First-principles data

LDA run on molybdenum monoarsenide (P3m1, No. 156) finished: density of states within about 0.4 eV of the Fermi energy = 0.486 states/eV per atom
HSE12s run on Hf4Zr2C3O2 (C2, No. 5) finished: mean atomic volume = 13.3 Å³ per atom
AM05 run on SrCrMn2F8 (100) surface (Cmmm, No. 65), 3.5 Å film (remark: not the ground state) finished: magnetic moment = 1.11 μB per atom
HSE06 run on Mg2HfIn (P4/mmm, No. 123) finished: density of states within about 0.4 eV of the Fermi energy = 0.363 states/eV per atom
LDA run on Hg3Zn4Te7 (Cm, No. 8) finished: theoretical highest occupied to lowest unoccupied eigenvalue gap = 0.043 eV
rVV10 run on GaS (R-3m), Co substituting for Ga, 1 in 14 finished: net magnetic moment of the simulation cell (spin only) = 2 Bohr magnetons, largest on-site spin moment = 1.674 Bohr magnetons
r²SCAN+D3(BJ)-ATM run on LaYPt2 (010) surface (Amm2, No. 38), 5.7 Å film finished: density of states within about 0.2 eV of the Fermi energy = 0.748 states/eV per atom
r2SCAN run on SrRu2Ge2 (100) surface (I4/mmm, No. 139), 6.4 Å film finished: theoretical energy gap = 0.00 eV
r2SCAN run on Cd3O2S (010) surface (Cc, No. 9), 5.7 Å film finished: VBM depth below vacuum = 6.19 eV
HSE06 run on Na3Ca3AlP4 (P6_3mc, No. 186), Sb substitutional on P (4-fold site), 1 in 16 (remark: doubtful: it includes the strain energy of another functional's geometry) finished: ΔE_sub = 0.44 eV
EAM (force field) run on FeCo7 (11-20) surface (P-6m2, No. 187), 3.7 Å film finished: surface energy γ = 2.25 J m-2
LDA run on CsK3Cu2P2 (Pm, No. 6), neutral Cs vacancy defect, 32-atom cell, from the pure elements (remark: doubtful: it includes the strain energy of another functional's geometry) finished: ΔEf = 1.11 eV
r2SCAN run on Ti2InN, film, in (11-20) orientation,, about 9 Å thick (on the ordered crystal's own axes), with Ga for the outermost In finished: density of states within about 0.2 eV of the Fermi energy = 0.557 states/eV per atom
PBEsol+DMFT run on BaMnS2O8 (P321, No. 150), neutral interstitial Li, 36-atom cell finished: largest paramagnetic-state d-shell local moment at long times = 4.881 Bohr magnetons, max. instantaneous d moment = 4.893 Bohr magnetons
HSE06 run on Cu2ZnGeTe4 (I-42m), Pb substituting for Ge, 1 in 4 (remark: doubtful: it includes the strain energy of another functional's geometry) finished: ΔE_sub = 0.37 eV
r2SCAN run on Sc2AsTe (R-3m) finished: density of states within about 0.4 eV of the Fermi energy = 0.455 states/eV per atom
HSE06 run on Nb2GaN (P6_3/mmc, No. 194), neutral interstitial B, 32-atom cell, from the pure elements (remark: doubtful: it includes the strain energy of another functional's geometry) finished: ΔEf = 1.08 eV
LDA run on PbAt2 (R-3m, No. 166), 2D sheet, 1 layer finished: VBM depth below vacuum = 6.19 eV
r²SCAN0 run on ilmenite-type zinc metastannate (R-3, No. 148), Ge substitutional on Zn, 1 in 8 finished: theoretical highest occupied to lowest unoccupied eigenvalue gap = 2.795 eV
PET-OMat-S (machine-learned potential) run on B5SbAs4 (11-20) surface (R3m, No. 160), 5.2 Å film finished: surface energy γ = 1.31 J m-2
LDA run on Ti2Ni2Zn3 (0001) surface (R-3m, No. 166), 12.4 Å film finished: work function φ = 4.55 eV
PBEsol run on CdHg3Se2Te2 (R3m), (11-20) surface, 6.7 Å film finished: VBM depth below vacuum = 5.13 eV
r2SCAN run on CsRbSnI6 (F-43m, No. 216) finished: theoretical largest energy gap near the Fermi level = 2.283 eV, theoretical highest occupied to lowest unoccupied eigenvalue gap = 0.413 eV
HSE06 run on Ca2CrTaO6 (C2/m, No. 12), Ti substitutional on Cr, 1 in 4 (remark: not the ground state; doubtful: the run may have ended in a false, metastable or unconverged electronic or spin state) finished: theoretical largest energy gap near the Fermi level = 2.531 eV, theoretical highest occupied to lowest unoccupied eigenvalue gap = 1.118 eV, net magnetic moment of the simulation cell (spin only) = 8 Bohr magnetons
HSE06 run on HfZr3Sb2P2 (11-20) surface (P3m1, No. 156), 9.5 Å film (remark: doubtful: it includes the strain energy of another functional's geometry) finished: surface energy γ = 1.67 J m-2
HSE06 run on TiCu2Al (Fm-3m, No. 225), Hf substitutional on Ti, 1 in 8 finished: density of states within about 0.4 eV of the Fermi energy = 0.326 states/eV per atom
HISS run on Hf6PdCu (C2/m, No. 12), Ag substitutional on Cu, 1 in 4 finished: density of states within about 0.4 eV of the Fermi energy = 0.732 states/eV per atom
HISS run on VAlO3 (100) surface (P2_1/m, No. 11), 14.7 Å film (remark: not the ground state; doubtful: it includes the strain energy of another functional's geometry) finished: surface energy γ = 1.73 J m-2
SOGGA run on Fe3Pd5 (Cmmm, No. 65), neutral Fe vacancy defect (next to 4 Fe and 8 Pd), 32-atom cell, Pd-rich (remark: doubtful: it includes the strain energy of another functional's geometry) finished: ΔEf = 1.57 eV
r²SCAN+D3(BJ) run on Sn2PtS4Se2 (Cm, No. 8), 2D sheet, 2 layers finished: directional harmonic mean hole mass ⟨1/mh*⟩⁻¹ = 0.424 m_0
HSE06 run on Cd5ZnSe6 (P1, No. 1), Al substitutional on Cd (site 1 of 5), 1 in 10 (remark: doubtful: it includes the strain energy of another functional's geometry) finished: ΔE_sub = 0.74 eV
sX-LDA run on RhSbS (001) surface (P2_13, No. 198), 6.0 Å film finished: theoretical lowest direct bandgap = 0.736 eV